DFT results

We ran PET-OMAD-S (machine-learned potential) on the (11-20) face of ordered Ge0.5Si0.5C in R3m, #160 (9.5 Å film) and found that its surface energy is 2.07 J m-2. When the (111) face of Ag3Hg in Pm-3m, #221 (4.7 Å film) is calculated with PBE, the WF is 4.46 eV. We ran rigid-ion Morse (force field) on the (110) face of thortveitite (scandium disilicate) in C2/m, #12 (15.1 Å film) and found that its surface energy is 1.17 J m-2. When V substituting for W in WSnS2Se2 in P3m1 (1 in 4) is calculated with PET-OMAD-S (machine-learned potential) (remark: doubtful: it includes the strain energy of another functional's geometry), the substitutional energy is -0.54 eV.